Simulation summary

At the r2SCAN+U level, Na2MgMnCl6 (R3) shows a mean electron mass of 15.00 m_e.

According to r2SCAN+rVV10, DySI (Pmmn, #59) has a mean electron mass of 0.94 m_e.

At the r2SCAN+rVV10 level, MgIn₂Po₄ (I4̄2m, #121) shows a mean electron mass of 0.05 m_e.

At the r2SCAN+rVV10 level, C₁₀H₁₀O₅Pb (P1̄, #2) shows a mean electron mass of 1.80 m_e.

At the DFT-r2SCAN level, Ba₃CdRuO₆ (R3̄c, #167) shows a mean electron mass of 2.00 m_e.

At the DFT-r2SCAN level, K₂Ni₃Se₄ (Fmmm, #69) shows a mean electron mass of 0.94 m_e.

At the DFT-r2SCAN level, RuS₂ (Pnnm, #58) shows a mean electron mass of 0.51 m_e.

According to r2SCAN+rVV10, KErTe₄ (P4/nbm, #125) has a mean electron mass of 0.61 m_e.

At the DFT-r2SCAN level, cubic K₂LiAlF₆ shows a mean electron mass of 0.57 m_e.

According to DFT-r2SCAN, double perovskite NaBa₂IO₆ has a mean electron mass of 0.53 m_e.

According to DFT-r2SCAN, Sr₄N₂ClF (R3̄m, #166) has a mean electron mass of 0.43 m_e.

At the DFT-r2SCAN level, Cs3V5O14 (P31m) shows a mean electron mass of 2.20 m_e.

At the DFT-r2SCAN level, Na2GeP2 (Ibam) shows a mean electron mass of 0.74 m_e.

According to DFT-r2SCAN, Fr₃Lu(PO₄)₂ (P3̄m1, #164) has a mean electron mass of 0.39 m_e.

At the r2SCAN+rVV10 level, Ba₈As₃PCl₄ (R3̄m, #166) shows a mean electron mass of 0.48 m_e.

According to r2SCAN+U, Pb₂NiPuO₈ (Cmmm, #65) has a mean electron mass of 20.00 m_e.